DFT results

Ge11Se20F4 [P-4] by r²SCAN+rVV10 → mass per unit volume 4.59 g cm⁻³, signed distance to the hull of all other phases (positive above) 12 meV per atom, cohesive energy Ec 3.54 eV atom⁻¹
Ir5Sn4I2 [P-3m1] by r²SCAN (remark: the magnetic order is undecided) → magnetization M 0.1 μB/atom
Sc2Hf2GeSi2Se [No. 63] by r²SCAN → ΔHf -1.1 eV atom⁻¹
Mo2Ni21B6 [No. 225] by r²SCAN → mass per unit volume 8.82 g cm⁻³, signed distance to the hull of all other phases (positive above) 4 meV per atom, cohesive energy Ec 5.25 eV atom⁻¹, Fermi-level density of states 0.58 per eV per atom
ordered Hf0.25Ti0.75O2(001) surface [No. 2] by r²SCAN+rVV10 → ionization potential (IP) 7.0 eV
Ni5OF8 [P-1], (10-2) surface, slab: large by the study of adsorption in HSE06 (starting from r²SCAN's structures) → energy of adsorption of CO from the Heyd–Scuseria–Ernzerhof (HSE06) functional -0.80 eV
Ra2PO2N2H [P212121], (001) surface by band alignment in G0W0 (on r²SCAN's bands) → ionisation energy of the most stable surface (G₀W₀) 3.57 eV, depth of the G0W0 quasiparticle conduction band edge below the vacuum level -1.27 eV
Sc2O3 [No. 60] by HSE → ΔHf -3.7 eV atom⁻¹; vs observed: Sc2O3 (Ia-3): formation enthalpy -1908.7 kJ/mol (298 K)
Ag2S [P212121] by r²SCAN → mass per unit volume 6.89 g cm⁻³, signed distance to the hull of all other phases (positive above) 13 meV per atom, cohesive energy Ec 3.01 eV atom⁻¹; vs observed: Ag2S (P21/c): density 7.326 g/cm³ (298 K), cohesive energy 3.03 eV per atom (heats of formation)
Cd2NF [No. 122] by HSE06+D3 → volume 17 A^3/atom
Si3O3N2 [No. 46] by r²SCAN → bulk modulus 138 GPa
tetragonal GeS2 [No. 122] by r²SCAN+rVV10 → calculated bandgap energy 2.8 eV; vs observed: GeS2 (amorphous): optical gap 3.2 eV (298 K, approximate)